Computed values

Within DFT-PBEsol, the (1 0 0) facet of tetragonal intermetallic RuNiCuAl2 in No. 107 (5.9-Å-thick slab) is found to have a surface energy of 2.56 J/m2.
Within DFT (LDA), the (0 0 1) facet of rock-salt silver bromide in No. 225 (14.2-Å-thick slab) (remark: doubtful: it includes the strain energy of another functional's geometry) is found to have a surface energy of 0.34 J/m2.
The (1 1 0) facet of tetragonal intermetallic Ti5Pd in No. 123 (8.2-Å-thick slab) was studied in MS1 (remark: doubtful: it includes the strain energy of another functional's geometry), where its surface energy equals 1.85 J/m2.
Within HISS, the (10-10) surface of SrZnO2 in P3121 (6.5 Å film) (remark: doubtful: it includes the strain energy of another functional's geometry) is found to have a surface energy of 1.02 J/m2.